α-cristobalite SiO2(101) with 4.9 single silanols per nm², band of the O-H stretch of OH bonded to Si (one mode per cell) at the reacting site before the step O-SiH2I* + H2O → O-SiH2(OH)* + HI (earlier: SiH2I2 binds at O-H and loses I as HI), 1.6 nm² cell by r2SCAN+rVV10 -> average length of the stretching bonds 0.960 Å, Cartesian IFC between the bonded atoms in the bond direction 50.4 eV/Å²
β-Si3N4(0001) with 6.0 NH2 and 6.0 NH per nm², band of the antisymmetric N-H stretch of weakly hydrogen-bonded NH2 bonded to Hf and Si (one mode per cell) at the reacting site before the step N-HfCl3* + N2H4 → N-HfCl2(NHNH2)* + HCl (earlier: HfCl4 binds at N-H and loses Cl as HCl), 1.5 nm² cell by r2SCAN+rVV10 -> average length of the stretching bonds 1.013 Å, Cartesian IFC between the bonded atoms in the bond direction 41.1 eV/Å², H-bond length, H to Cl or N 2.49 Å
bare Ru(0001), band of the Ru-C stretch of CH bonded to two C, Pt and Ru (mixed with the skeletal bend at CH bonded to two C, Pt and Ru; 2 modes per cell) at the reacting site after the step Pt(MeCp)Me3 → C9H15Pt* + H* (Pt(MeCp)Me3 dissociates at a C-H bond of the ring's methyl), 1.0 nm² cell by rev-vdW-DF2 (remark: the product may have lower forms) -> average length of the stretching bonds 2.244 Å
otherwise H-passivated (110) surface of Si, band of the antisymmetric Si-H stretch of SiH3 bonded to Ge (one mode per cell) at the reacting site after the step Si2H6(g) → SiH3* + SiH3* (at two bonded surface atoms (bare Si and bare Ge)), 1.3 nm² surface cell by r2SCAN+rVV10 (remark: the product may have lower forms) -> average length of the stretching bonds 1.486 Å, Cartesian IFC between the bonded atoms in the bond direction 16.6 eV/Å²